First-principles data

Compound	Space group	Case	Method	Result
cubic AmSb	#225	(1 1 1) slab, top layer a half layer of Am, then Sb	r2SCAN+rVV10	perpendicular relaxation of the outermost americium atoms away from the slab's central plane -0.32 Å
monoclinic Ba$_3$Si$_4$P$_6$	#11	(0 0 1) slab, top layer 2 P, then Ba	r²SCAN	perpendicular relaxation of the outermost phosphorus atoms away from the slab's central plane 0.08 Å